DFT results

Q: What does r2SCAN+rVV10 give for a pseudomorphic V overlayer on clean cubic TaN(100) (remark: this method missed its lab check on wetting; depends on the slab's thickness, as the crystal is unstable; includes a change of the substrate itself; a soft, vacancy-free slab, unlike the real crystal)?
A: The film growth energy per atom for ML 1 with unstrained bulk metal as the reference (negative sign = wetting) is 0.16 eV and the change in surface energy on adding the first monolayer, relative to the bulk metal is 0.26 J m⁻².